DFT results

With SevenNet-l3i5 (machine-learned potential), we obtain for HfGe2SiO8 [Pmmm] a G_Hill of 116.7 GPa, an E_VRH of 297.7 GPa, a Hill-averaged Poisson ratio of 0.276, a longitudinal sound velocity vl (polycrystalline) of 7.599 km/s, a vt (polycrystal) of 4.227 km/s and a θD from the mean sound velocity of 646.9 K.